Computed values

crystal, symmetry, case, functional, remark, result
Al2 Ru1 Y1, Cmcm, -, DFT-r2SCAN, without LO-TO splitting, highest-frequency Γ mode without LO–TO splitting 329 cm^-1
Ca1 Ni1 Sn1, P4/nmm, -, HISS, without LO-TO splitting, highest-frequency Γ mode without LO–TO splitting 203 cm^-1
InMnSn, P4/nmm, -, BEEF-vdW, -, total magnetic moment per atom 1.14 μB per atom
Mg4CdS5, R3m, -, DFT-r2SCAN, without LO-TO splitting, highest-frequency Γ mode without LO–TO splitting 410 cm^-1
Nb4TaC2N3, P-6m2, -, DFT-PBEsol, -, bulk modulus K 319 GPa
Ga2 Na2 S3 Se1, P3m1, at 3 GPa, r²SCAN+D3(BJ), -, cell parameter a 3.546 Å; c 16.28 Å; crystallographic density D_x 3.379 g/cm^3; mean distance to the closest neighbouring atom 2.453 Å; average distance from the Na site to its 4 nearest neighbors 2.692 Å
Au1 Cu2 Pd1 Pt1, Cm, -, DFT-PBEsol, -, aggregate compressional wave velocity V_P 4.203 km/s; transverse sound velocity v_t of the polycrystalline aggregate 1.815 km/s; Debye temperature from elastic constants 253.5 K
PtPdSe4, C2/m, -, r²SCAN+D3(BJ), -, average volume per atom 20.2 Å³ per atom
Ga7 N1 P6, R3m, -, DFT-r2SCAN, -, average volume per atom 19.0 Å³ per atom
Cu2ZnHfSe4, I-4, -, DFT-PBEsol, -, calculated electronic band gap 1.01 eV
Hg2 S2 Te3 Zn3, R3m, +1% biaxial strain in the (10-10) plane, SG4, -, strain energy per atom 1.136 meV/atom; mean biaxial stress (tension positive) 0.769 GPa
C1 Si3, R3̄m, -, DFT-r2SCAN, without LO-TO splitting, highest-frequency Γ mode without LO–TO splitting 732 cm^-1
Au1 Br2 Cs3, I4/mmm, on the lattice of Cs3AuI2, PBEsol+D3, -, calculated smallest direct gap 2.790 eV
Al5 As3 In1 Sb3, P3m1, -, DFT-PBEsol, without LO-TO splitting, highest-frequency Γ mode without LO–TO splitting 365 cm^-1
As2 Be2 Bi2 Ge1 Sn1, C2, -, PET-OMAD-S (machine-learned potential), without LO-TO splitting, highest-frequency Γ mode without LO–TO splitting 487 cm^-1
Cd3 Se1 Te3 Zn1, Pmm2, -, DFT-PBEsol, -, electron effective mass m* 0.06 m₀
Au3Sn4, C2/m, -, DFT-PBEsol, -, average volume per atom 23.5 Å³ per atom
As4 Ge3, Fd3̄m, -, PET-OMat-S (machine-learned potential), -, aggregate compressional wave velocity V_P 3.692 km/s; transverse sound velocity v_t of the polycrystalline aggregate 1.533 km/s; Debye temperature from elastic constants 181.3 K
Cs1 Ir3 Rb2 S6, Cm, +1% biaxial strain in the (001) plane, DFT-HSE06, without LO-TO splitting, highest-frequency Γ mode without LO–TO splitting 368 cm^-1
B2 C2 Mg1, Pnnm, -, SCAN0, -, calculated smallest direct gap 3.481 eV
Al4 As3 Ga2 N3, Cm, +0.8% uniaxial strain along [100], DFT (LDA), -, average volume per atom 15.7 Å³ per atom
Ir1 Rb1 Se2, P3̄m1, -, PET-OMat-S (machine-learned potential), -, elastic constant C44 23.55 GPa; VRH Poisson's ratio 0.260; aggregate compressional wave velocity V_P 3.631 km/s; transverse sound velocity v_t of the polycrystalline aggregate 2.067 km/s; Debye temperature from elastic constants 233.7 K
Ag3 Bi2 K3, R3̄m, -, r²SCAN-L, doubtful, orientationally averaged effective hole mass (harmonic average) 0.577 m₀
Ir1 Mo2 Rh1, Pmmm, -, rSCAN, -, avg. Fermi velocity v_F 6.473 10⁵ m/s